First-principles data

Formula & Symmetry & Functional & Remark & net spin moment [μB per atom] \\
\hline
monoclinic EuMgO$_{8}$Si$_{2}$Sr$_{2}$ & No. 13 & DFT (r2SCAN) & the magnetic order is undecided & 0.50 \\
rhombohedral Be$_{15}$O$_{16}$Zn & No. 160 & DFT (r2SCAN) & - & 0.00 \\
hexagonal Cu$_{3}$O$_{19}$Ta$_{7}$ & No. 176 & r2SCANh & - & 0.00 \\
baddeleyite-type O$_{2}$Ti & - & HSE06+D3 & - & 0.00 \\
orthorhombic FeNiPt & No. 44 & DFT (r2SCAN) & - & 1.39 \\
tetragonal Cu$_{2}$Te$_{4}$W & No. 121 & DFT (r2SCAN) & - & 0.00 \\
rhombohedral Br$_{8}$CdHg$_{2}$Zn & No. 160 & r2SCAN+rVV10 & - & 0.00 \\
Nb3MoB8 & P6/mmm & DFT (r2SCAN) & the magnetic order is undecided & 0.03 \\
La3Ni2O7 & Cmcm & r2SCAN+U & the magnetic order is undecided & 0.25 \\
tetragonal LaO$_{5}$Tc & No. 129 & DFT (r2SCAN) & - & 0.00 \\
trigonal Ag$_{2}$Al$_{7}$ & No. 162 & DFT (r2SCAN) & - & 0.00 \\
rhombohedral F$_{6}$FeGa & No. 148 & r2SCAN+U & - & 0.00 \\
tetragonal GeOSc & No. 129 & DFT (r2SCAN) & - & 0.00 \\
tetragonal BNb$_{2}$ & No. 136 & DFT (r2SCAN) & - & 0.00 \\
tetragonal ReW & No. 131 & DFT (r2SCAN) & - & 0.00 \\
hexagonal BaMoO$_{3}$ & No. 194 & DFT (r2SCAN) & the magnetic order is undecided & 0.00 \\
Na4RuSi & P4/nmm & DFT (r2SCAN) & - & 0.00 \\
rhombohedral GaO$_{4}$Pd$_{2}$V & No. 166 & DFT (r2SCAN) & - & 0.00 \\
orthorhombic MgN$_{3}$Ti$_{2}$ & No. 71 & DFT (r2SCAN) & - & 0.00 \\
tetragonal AlNaTe$_{2}$ & No. 122 & r2SCAN+rVV10 & - & 0.00 \\
cubic BAs & F-43m & hybrid DFT (HSE06) & - & 0.00 \\
rhombohedral FHOV & No. 160 & r2SCAN+rVV10 & - & 0.00 \\
tetragonal As$_{4}$NbO$_{20}$V$_{3}$ & No. 75 & r2SCAN+rVV10 & - & 0.00 \\
orthorhombic NiO$_{4}$Pd$_{3}$ & No. 47 & r2SCAN+U & - & 0.00 \\
orthorhombic AlNa$_{2}$NbO$_{5}$ & No. 46 & DFT (r2SCAN) & - & 0.00 \\
monoclinic Bi$_{2}$O$_{4}$Sr & No. 12 & hybrid DFT (HSE06) & - & 0.00 \\
rhombohedral Al$_{5}$Ga$_{3}$O$_{12}$ & No. 146 & hybrid DFT (HSE06) & - & 0.00 \\
monoclinic B$_{10}$Be$_{2}$ScZr$_{5}$ & No. 10 & DFT (r2SCAN) & - & 0.00 \\
Ca2HgSe3 & P-3m1 & r2SCAN+rVV10 & - & 0.00 \\
PbWO4 & I41/amd & DFT (r2SCAN) & - & 0.00 \\
orthorhombic Ca$_{2}$CdO$_{12}$Ti$_{4}$Zn & No. 59 & r2SCANh & - & 0.00 \\
monoclinic FeO$_{10}$Pd$_{9}$ & No. 10 & r2SCAN+U & the magnetic order is undecided & 0.20 \\